{"compound": "wet-etch step in which aqueous H2PO4⁻ breaks the Si-O bond of the SiO2 cluster model Si(OSiH3)(OH)2-OH", "system": "extra explicit waters: 3, etchant: 1 M, mechanism: associative", "method": "PBE0-D3(BJ)/SMD//B3LYP-D4", "remark": "this method missed its lab check; the change with temperature is unreliable", "log10 of the reaction rate per bond in 1/s from the Eyring equation at 80 °C with 1 M etchant": 3.9, "log10 of the reaction rate per bond in 1/s from the Eyring equation at 160 °C with 1 M etchant": 3.7}
{"compound": "Ru(0001)-p(2×2)-O (θ = 1/4, hcp sites)", "system": "surface Ru atom (bonded to O and 9 Ru, and to Ni of the adsorbate; 1.1 Å below the adsorbate-free surface's top heavy atom; one of 3 alike) beside intact adsorbed NiCp2, 0.99 nm⁻² coverage", "method": "r2SCAN on r2SCAN+rVV10 geometries", "remark": "partly dissociated, with a bond stretched by over 18%", "ground-state QTAIM charge of Ru [e]": 0.20, "net Bader charge of the core-ionized ruthenium atom, core-hole charge included [e]": -0.12, "range of initial-state Ru 3d5/2 core-level shifts among like atoms (max − min) [eV]": 0.08}
{"compound": "amorphous 1:1:2 indium-gallium-zinc oxide", "system": "O atom (bonded to 1 In, 1 Ga and 1 Zn; 3.13 Å from the defect) at an O vacancy (charge 0; the missing O was bonded to 1 Ga and 3 Zn; nearest metals Ga at 1.4 Å, Zn at 1.7 Å, Zn at 1.7 Å, Zn at 2.3 Å and Zn at 3.3 Å)", "method": "LAK on r2SCAN geometries", "remark": "such values missed their lab check; a learned potential made the glass", "C_Q(¹⁷O) [MHz]": 3.72}
{"compound": "gallium(III) arsenide", "system": "Fe_i, charge +2, spin 2, about C3v symmetry, nucleus: Ga with 4 As at 2.44 to 2.51 Å, 5.12 Å from the atom with the most spin", "method": "DD-PBE0 on HSE06 geometries", "Voronoi spin population of the atom [electrons]": -0.005}
{"compound": "gas-phase EtCp protonolysis (EtCp)Rh(CO)2 + PH3 → Rh(PH2)(CO)2 + EtCpH", "system": "EtCpH: 1-ethylcyclopentadiene", "method": "ωB97X-D3(BJ)", "internuclear separation of the reacting Rh–C bond in the first reactant [Å]": 2.22, "Mayer bond order in reactant 1 of the Rh–C bond involved in the reaction": 1.67, "q(Rh) (Hirshfeld, reactant 1) [e]": 0.21, "internuclear distance of the reacting H–P bond in the second reactant [Å]": 1.42, "H–P Mayer bond order in the second reactant (reacting bond)": 0.98}
{"compound": "amorphous In-Zn-O with In:Zn = 2:1", "system": "Zn atom (neighbours O at 1.94, 1.96, 2.06 and 2.10 Å; nearest metal Zn at 2.93 Å; 3.77 Å from the defect) at interstitial H (charge +1; as a hydroxyl; nearest metals Zn at 2.4 Å, In at 2.5 Å, Zn at 2.5 Å, In at 2.9 Å and Zn at 3.1 Å)", "method": "HSE06 on r2SCAN geometries", "remark": "such values missed their lab check; a learned potential made the glass", "⁶⁷Zn quadrupolar coupling constant C_Q [MHz]": 33.6, "electric field gradient asymmetry parameter": 0.56}
{"compound": "pristine (0001) facet of β-phase Si3N4", "system": "Si atom (in C6H17N2Si; bonded to 2 C and 2 N, and to N of the surface) of reacted SiMe2(NMe2)2 (split into C6H17N2Si (on N and Si) and H (on N)), 0.67 nm⁻² coverage", "method": "r2SCAN on r2SCAN+rVV10 geometries", "remark": "the surface is metastable, as it has a lower form; other products may be lower", "ground-state QTAIM charge of Si [e]": 2.77, "net Bader charge of the core-ionized silicon atom, core-hole charge included [e]": 1.84, "gain in QTAIM electron population of the adsorbate due to the core hole (exaggerates the charge transfer)": 0.48}
{"compound": "the gas-phase abstraction Ru(PhEt)(chd) + F → Ru(cyclo[CH2CHCHCHCHCH])(PhEt) + HF", "system": "PhEt: ethylbenzene, chd: 1,3-cyclohexadiene", "method": "ωB97X-D3(BJ)", "internuclear separation of the reacting C–H bond in the first reactant [Å]": 1.11, "Mayer bond order in reactant 1 of the C–H bond involved in the reaction": 0.94, "q(Ru) (Hirshfeld, reactant 1) [e]": 0.32, "Hirshfeld partial charge on C at the reaction center of the first reactant [e]": -0.08}
{"compound": "InAlP2 (space group P-4m2) with 12.5% of the In atoms replaced by Cd (1.4×10²¹ cm⁻³)", "system": "neutral dopants arranged periodically in an ordered alloy, fixed undoped r2SCAN cell, without spin-orbit interaction", "method": "TASK on r2SCAN geometries", "remark": "not checked against measurements", "host-core-aligned shift of the valence band maximum (VBM) with doping [eV]": 0.164, "VBM spectral weight [%]": 92, "percentage contribution of cadmium to the valence band maximum (VBM) [%]": 5.6, "change in CBM energy due to doping, with the host atom cores as reference [eV]": 0.118, "remaining spectral weight at the bottom of the conduction band [%]": 99, "proportion of the CBM wavefunction residing on Cd [%]": 3.0}
{"compound": "amorphous Ga-Zn-O with Ga:Zn = 1:1", "system": "O atom (bonded to 3 Ga; 3.11 Å from the defect) at interstitial H (charge -1; as a hydroxyl; nearest metals Ga at 2.5 Å, Zn at 2.6 Å, Zn at 2.7 Å, Ga at 2.7 Å and Ga at 3.6 Å)", "method": "r2SCAN", "remark": "not checked against measurements; a learned potential made the glass; metals trap two of the electrons; includes a lasting rearrangement of the glass; without the cell's charged background, about 0.2 eV higher per unit of positive charge; with the core hole its sign may differ", "initial-state chemical shift of the O 1s binding energy from its mean in the defect-free film [eV]": 0.18, "O 1s binding energy shift without final-state effects, relative to the same atom in the absence of the defect [eV]": 0.04}
{"compound": "one Ta adatom at the triangular-microfaceted B step of the Hf(0001) surface", "method": "transition-state theory on RPBE with PBEsol's prefactor", "remark": "the same calculation in r2SCAN+rVV10 missed its lab check on barriers; the adatom is metastable, as it's lower once it enters or rearranges the surface; the prefactor is assumed, and may be tenfold off; only a scale, as the barrier is under 3 kT", "kex,down per path (T = 100 °C) [s⁻¹]": 9.6e+10, "kex,down per path (T = 250 °C) [s⁻¹]": 2e+11, "kex,down per path (T = 400 °C) [s⁻¹]": 3e+11}
{"compound": "alpha-quartz GeO2", "space_group": "P3121", "system": "Au on Ge's site", "method": "G0W0 from r2SCAN + r2SCAN relaxation energies", "remark": "spin-orbit coupling matters here, and is left out; less sure for a partly filled d or f shell; the host's gap may be too narrow; not converged with the cell's size; not checked against measurements", "(0/−1) defect level above the top of the valence band [eV]": 3.02}
{"compound": "TiN/o-ZrO2/TiN stack in short circuit ((001)-oriented Pca2_1 film, Ti-terminated (111) electrodes)", "system": "8 cation planes thick, rock-salt TiN strained to fit the film, abrupt single-domain model, polarization counted from cubic fluorite, with 1/2 O removed and 1/2 F added for each outermost cation at its top interface, at the top electrode", "method": "spin-polarized r2SCAN+rVV10 on geometries relaxed without spin", "remark": "the same calculation in r2SCAN+rVV10 missed its lab check; a band edge is near the Fermi level in r2SCAN+rVV10, so carriers may spill into the film; electrons in the film probably pin an interface's barrier; includes any change in the interface's bonding", "change in the interfacial barrier EC − EF on ferroelectric switching (P away from minus toward the electrode) [eV]": 0.08}
{"compound": "adsorbed N2H4 on Rh(211) (cyclopentadienyl precoverage 1.7 nm⁻²)", "system": "surface cell area 1.78 nm²", "method": "rev-vdW-DF2", "remark": "the search may have missed a lower arrangement of the layer", "net charge of the adsorbed species by Bader analysis [e]": 0.21, "ΔΦ_ads [eV]": -0.60, "highest harmonic wavenumber of the adsorbate [cm⁻¹]": 3406}
{"compound": "bimolecular gas-phase exchange ScCl3 + Ga(CH3)3 → Sc(CH3)Cl2 + Ga(CH3)2Cl", "method": "PBE0-D3(BJ)//ωB97X-D3(BJ)", "remark": "not checked against measurements", "ΔH_rxn at 298 K [kJ/mol]": 65.3}
{"compound": "interstitial C near SiO2 on the (0001)/(000-1) faces of 4H-SiC, model 3", "system": "d = 0.6 Å into a-SiO2 from interface 2, 4H-SiC C face (000-1) against SiO2, charge +2 bonded to 1 C + 1 O, charge -2 bonded to 1 C + 1 H + 1 O + 1 Si", "method": "HSE06", "remark": "one site in one model; one charge is only metastable; includes a wider rearrangement of the stack; the defect moves or rebonds away from this site; this method missed its lab check; includes rebonding", "optical transition level for charge -1 → 0 above EV of 4H-SiC [eV]": 1.32, "reorganization energy in the final charge state, q = -1 → 0 [eV]": 2.14, "mass-weighted displacement ΔQ between charge states 0 and -1 [amu^½ Å]": 11.4}
{"compound": "TiN(111) with a full NH adlayer extending the nitrogen sublattice", "system": "Al atom (in C4H10AlO; bonded to O and C, and to 2 N of the surface) of the adsorbed product of the step N-H* + AlMe2(OiPr) → N-AlMe(OiPr)* + CH4, 1.08 nm⁻² coverage", "method": "r2SCAN on r2SCAN+rVV10 geometries", "remark": "an idealized termination; the product may have lower forms; the hole is probably overscreened in this small cell", "net Bader charge of the core-ionized aluminum atom, core-hole charge included [e]": 2.61, "gain in QTAIM electron population of the adsorbate due to the core hole (exaggerates the charge transfer)": 0.53}
{"compound": "O vacancy with 2 added H atoms near the amorphous HfO2/amorphous SiO2 interface", "system": "5.5 Å into the a-SiO2 from interface 1", "method": "HSE06", "remark": "one site in one model; the passivant doesn't stay bonded at the defect; its depth differs with its charge; not checked against measurements", "Eb (positive = bound) vs. 2 isolated interstitial H atoms 4.0 Å into a-SiO2, EF at the VBM of a-HfO2 [eV]": -0.53}
{"compound": "Ge(111):H (1 H per top Ge)", "system": "etch step (*Ge)GeH2Cl + HF(g) + H2O(g) → *GeH + GeH2ClF(g) + H2O(g) (HF breaking the last Ge-Ge back bond, with H2O as the proton's relay), 1.25 nm² surface cell", "method": "r2SCAN+rVV10", "shift in the out-of-plane dipole per cell relative to the pre-step surface (positive toward vacuum, after reaction and loss of any volatile product) [e Å]": 0.17}
{"compound": "amorphous In-Ga-Zn oxide (In:Ga:Zn = 5:1:6)", "system": "In atom (bonded to 4 O; to 5 O without the defect; 2.48 Å from the defect) at an O vacancy holding two H (charge 0; as one H on metal and a hydroxyl; the missing O was bonded to 2 In and 1 Ga; nearest metals Ga at 1.9 Å, In at 2.3 Å, In at 2.5 Å, Zn at 3.2 Å and Zn at 3.8 Å)", "method": "HSE06 on r2SCAN geometries", "remark": "such values missed their lab check, which had only other elements; a learned potential made the glass; it may ionize in a larger cell", "¹¹⁵In C_Q [MHz]": -386}
{"compound": "Cl-covered GaN(0001), θ = 0.75 per top Ga atom", "system": "one impact of a neutral 25 eV Ar atom, θ = 0°, impact point 0.1 Å from the topmost atom, Cl, trajectory 0.13 Å from Cl sitting 2.1 Å above the top and 0.40 Å from top-level Ga, T = 0 K, depth measured downward from the host's top atom, negative above it", "method": "r2SCAN molecular dynamics", "remark": "the total energy wasn't well conserved; one trajectory, not a mean", "lattice kinetic energy of the slab at time 60.6 fs [eV]": 12.42, "lattice kinetic energy of the slab at time 79.4 fs [eV]": 10.63, "lattice kinetic energy of the slab at time 98.4 fs [eV]": 10.11, "lattice kinetic energy of the slab at time 118 fs [eV]": 6.58, "lattice kinetic energy of the slab at time 160.1 fs [eV]": 9.69, "lattice kinetic energy of the slab at time 494.4 fs [eV]": 7.42}
{"compound": "baddeleyite-type hafnia", "system": "W_Hf–C_O center, charge -2, spin 1, on the O site with 4 Hf at a mean 2.20 Å, about C1 symmetry, nucleus: W with 1 C at 2.04 Å and 6 O at 2.07 to 2.23 Å, part of the defect and with the most spin", "method": "HSE06", "remark": "transition-metal guests' couplings missed their lab check; much of the isotropic part may be the PAW potential's error; the PAW potential made test molecules' isotropic parts too large; the orbital term is left out, and may be large; the isotropic part lacks core polarization; in a test radical the isotropic part was over 25% off the all-electron value", "A_iso(¹⁸³W) [MHz]": -159}
{"compound": "HI* decomposition into H* + I* on cobalt/silicon-terminated CoSi(100) with 6.0 I per nm² already adsorbed", "system": "surface cell area 1.17 nm²", "method": "RPBE//rev-vdW-DF2", "remark": "not checked against measurements", "reaction energy with each species adsorbed separately [eV]": 0.43}
{"compound": "clean Cu(100)", "system": "C atom (in C5O5W; bonded to O and W, and to Cu of the surface; one of 4 alike) of reacted W(CO)6 (split into C5O5W (on Cu) and CO (on Cu)), 0.99 nm⁻² coverage", "method": "RPBE ΔSCF on r2SCAN+rVV10 geometries", "remark": "its lab check passed, but had no case like this; other products may be lower", "EB(C 1s) (EF = 0, calibrated to one experimental line) [eV]": 285.82}
{"compound": "diamond cubic Si", "space_group": "Fd-3m", "system": "Au on Si's site next to interstitial Li, charge 0, spin 1, about C3v symmetry, nucleus: Si with 4 Si at 2.35 to 2.36 Å, 3.84 Å from the atom with the most spin, mean of 6 alike", "method": "PBEsol on HSE06 geometries", "remark": "the ground state is unsure", "Voronoi spin population of the atom [electrons]": 0.037}
{"compound": "Mg diffusion along the bcc Mo Σ5[001](210) STGB", "method": "PBEsol", "remark": "the same calculation in r2SCAN missed its lab check; may depend on the cell's width", "activation energy for diffusion along [001] (including any defect formation energy) [eV]": 2.83, "activation energy for diffusion along [1-20] (including any defect formation energy) [eV]": 3.36, "change in diffusion activation energy from bulk to boundary (direction of lowest activation energy) [eV]": -1.32, "difference between grain-boundary and bulk activation energies plus segregation energy (lowest-barrier direction) [eV]": -1.85}
{"compound": "product complex of the vapor-phase ligand redistribution TaCl5 + Ga(CH3)3 → Ta(CH3)Cl4 + Ga(CH3)2Cl", "system": "calculated as a singlet", "method": "r2SCAN-D4//ωB97X-D3(BJ)", "remark": "not checked against measurements", "enthalpy at 298 K with respect to the infinitely separated reactants [kJ/mol]": -76.8}
{"compound": "4H-SiC", "space_group": "P63mc", "system": "Er on Si's site, 4H polytype, quasi-cubic (k) Si site, charge +1, 2 unpaired electrons, no free-carrier scattering, 1e20 defects/cm³, averaged over directions", "method": "PBEsol (partly with r2SCAN force constants) + T-matrix and Boltzmann transport", "remark": "the same calculation in r2SCAN missed its lab check on dopants that give free carriers; the defect's scattering is probably a little low; leaves out scattering by the defect's spin or reorientation; rough, as its electronic state depends on the k-points; sensitive to a small gap between the defect's levels", "kL (T = 200 K) [W m-1 K-1]": 148, "kL (T = 400 K) [W m-1 K-1]": 97.7, "kL (T = 600 K) [W m-1 K-1]": 74.8}
{"compound": "Ti-doped monoclinic Hf0.5Zr0.5O2 (P21/c) with 12.5% of cation sites substituted", "system": "Hf14Zr14Ti4O64 SQS supercell, one configuration, matched to the polar phase's (111) plane at -2% biaxial strain, own lowest-energy orientation", "method": "r2SCAN+rVV10", "remark": "the monoclinic phase is strongly distorted", "volume per cation site [Å^3]": 33.92, "average in-plane normal stress, (σ1 + σ2)/2, tension positive [GPa]": -3.5}
{"compound": "F at an interstitial site in amorphous In-Ga-Zn oxide (In:Ga:Zn = 1:3:2 at. ratio)", "system": "site where it relaxes to a fluoride ion in the -1 charge state, F coordinated to Ga (2.00 Å) and In (2.24 Å), Fermi level at the CBM, relative to ½F2", "method": "r2SCAN", "remark": "a learned potential made the glass; not checked against measurements; one site in one model", "E_form, charge state -1 [eV]": -3.60}
{"compound": "Sn-substituted Pca2₁ ZrO2, 6.25% of cation sites", "system": "ε = -2% (biaxial), (001) film, Zr30Sn2O64 SQS supercell, uniform P reversal, oxygen moving across the cation planes via a Pbcm structure", "method": "HSE06 on r2SCAN+rVV10 geometries", "remark": "not checked against measurements", "ferroelectric switching barrier [meV per formula unit]": 149.3}
{"compound": "amorphous 1:4:1 indium-gallium-zinc oxide", "system": "In atom (with a share of the trapped electrons; neighbours O at 2.08, 2.17 and 2.19 Å; nearest metal Ga at 2.67 Å; 1.57 Å from the defect) at an O vacancy (charge 0; the missing O was bonded to 1 In, 1 Ga and 1 Zn; nearest metals Ga at 1.5 Å, In at 1.6 Å, Zn at 2.2 Å, Ga at 3.3 Å and Ga at 3.6 Å)", "method": "r2SCAN", "remark": "not checked against measurements; a learned potential made the glass; with the core hole its sign may differ", "initial-state chemical shift of the In 1s binding energy from its mean in the defect-free film [eV]": 0.57, "In 1s binding energy shift without final-state effects, relative to the same atom in the absence of the defect [eV]": 0.56}